EAM (force field) run on AlCoFe6 [#123] finished: elastic stiffness c44 = 104.7 GPa, Poisson's ratio (Voigt–Reuss–Hill average) = 0.301, vL (polycrystal) = 6.050 km/s, transverse wave speed cT in a polycrystalline solid = 3.226 km/s, Debye temperature ΘD from the average sound velocity = 468.1 K
MACE-MPA-0 (machine-learned potential) run on SnFeMnV [#216] finished: volume = 14 Å³ per atom
DFT-HSE06 run on Ti3PbO [Pm-3m] finished: electronic DOS in a window of about ±0.2 eV centered on the Fermi energy = 0.341 states/eV per atom, spin polarization P close to the Fermi level = -17.20 %, largest local magnetic moment (spin contribution) = 0.979 μ_B
DFT-PBEsol run on Ga2Ru8TaZr5 [#10], +1.6% isotropic strain within the (100) plane finished: volume = 16 Å³ per atom